Calculations on electrons in PtSi3P2 in P1 with HSE06+SOC yield a maximum PF/τ at 300 K of 16 ×10¹⁰ W/(m K² s), a maximum PF/τ at 600 K of 44 ×10¹⁰ W/(m K² s) and a maximum PF/τ at 900 K of 70 ×10¹⁰ W/(m K² s).
With r2SCAN meta-GGA, we obtain for Ir₂GeSi in P2₁/m an electric field gradient asymmetry η at the silicon nucleus of 0.30.